DFT results

Task: estimate the DFT (PBEsol) result for the SiGe(100) surface (Pmma) (d_slab = 9.8 Å, hydrogen termination).
Answer: CBM depth below vacuum 3.5 eV

Task: estimate the DFT (PBEsol) result for the alpha-gallium oxide(0001) surface (R-3c) (4.5 Å thick layer).
Answer: ionization potential (IP) 6.2 eV